DFT results

Gd$_5$O$_4$(SeO$_3$)$_2$Cl$_3$ in C2/m by DFT-r2SCAN => magnetic moment 0.00 μ_B/atom
AgTeO4 in C2/c by DFT-r2SCAN => magnetic moment 0.00 μ_B/atom
LaCo$_2$AsN in Cmcm by DFT-r2SCAN => magnetic moment 0.00 μ_B/atom
AlVW2O8 in P2/c by r2SCAN+U => magnetic moment 0.00 μ_B/atom
Sr5Ca in Amm2 by DFT-r2SCAN => magnetic moment 0.01 μ_B/atom
In1 La2 Mn1 S5 in Cmc21, #36 by DFT-r2SCAN => magnetic moment 0.00 μ_B/atom
Ti$_2$CrCoPt$_2$Al$_2$ in P$\bar{4}$m2 by DFT-r2SCAN => magnetic moment 0.12 μ_B/atom
MgFeSn$_2$O$_6$ in P1 by r2SCAN+U => magnetic moment 0.00 μ_B/atom
Rb$_3$Rh$_2$O$_6$ in R$\bar{3}$ by DFT-r2SCAN => magnetic moment 0.27 μ_B/atom
Y$_2$Fe$_2$B$_2$CN in P4mm by DFT-r2SCAN => magnetic moment 0.00 μ_B/atom
Li4SnRuO6 in C2 by DFT-r2SCAN => magnetic moment 0.17 μ_B/atom
Mn3Ga4 in C2/m by DFT-r2SCAN => magnetic moment 0.00 μ_B/atom